Calculated properties

[r²SCAN+U] VO (Pmmn): E_f = -2.12 eV atom⁻¹; vs measured: VO (Fm-3m): formation enthalpy = -426.8 kJ/mol, or -2.2116 eV/atom (298 K)
[r2SCAN] Na2Sc2Sb2O (I4/mmm): E_f = -1.54 eV atom⁻¹
[r2SCAN] BaLaF5 (C2/c): E_f = -4.35 eV atom⁻¹
[r²SCAN+rVV10] KAgSe2 (Pmmm): E_f = -0.57 eV atom⁻¹
[r2SCAN] Zn3MnS4 (P3m1): E_f = -1.01 eV atom⁻¹
[r2SCAN] Zr5CdPb3 (P6_3/mcm): E_f = -0.36 eV atom⁻¹
[r²SCAN+U] LiFeSiO4 (Pc): E_f = -2.40 eV atom⁻¹
[r2SCAN] Hf2Mo2C3 (C2/m): E_f = -0.63 eV atom⁻¹
[r2SCAN] Fe3Co4Ge (P4/mmm): E_f = -0.21 eV atom⁻¹
[r2SCAN] V8Al3 (C2/m): E_f = -0.18 eV atom⁻¹
[r2SCAN] CsSbO2 (C2/c): E_f = -1.63 eV atom⁻¹
[HSE06] CdZn3Se4 (P-43m): E_f = -0.83 eV atom⁻¹
[r²SCAN+U] CuGeO3 (P2_1/c): E_f = -1.41 eV atom⁻¹
[r2SCAN] Ag3P11 (Cm): E_f = -0.06 eV atom⁻¹
[r2SCAN] BiInO3 (Pna2_1): E_f = -1.54 eV atom⁻¹
[r2SCAN] RbLiCdO2 (C2/m): E_f = -1.47 eV atom⁻¹
[r²SCANh] MnGe2Se4 (Pnma): E_f = -0.48 eV atom⁻¹
[r2SCAN] Ca5Si3F (I4/mcm): E_f = -1.18 eV atom⁻¹
[r²SCAN+U+rVV10] Ni3Fe2(SeO3)6·2H2O (P-1): E_f = -1.13 eV atom⁻¹
[r2SCAN] Sr2GdCu3O7 (Pmmm): E_f = -2.05 eV atom⁻¹
[r²SCAN+rVV10] SnGe3Te4 (Pm-3m): E_f = -0.06 eV atom⁻¹
[r2SCAN] L10 MnGa (P4/mmm): E_f = -0.24 eV atom⁻¹
[r2SCAN] YAB (YAl3(BO3)4) (R32): E_f = -3.08 eV atom⁻¹
[r²SCAN+rVV10] calcium ferrite-type CaAl2O4 (Pnma): E_f = -3.36 eV atom⁻¹; vs measured: CaAl2O4 (P21/c): formation enthalpy = -2326.3 kJ/mol (298.15 K)